Simulation summary

Formula & Symmetry & Method & Remark & Formation energy referenced to the Pa$\bar{3}$ phases of PdN$_{2}$ and PdAs$_{2}$ [meV/atom] \\
\hline
AsN$_{7}$Pd$_{4}$ & R3 & HSE & doubtful: it includes the strain energy of another functional's geometry & 104.9 \\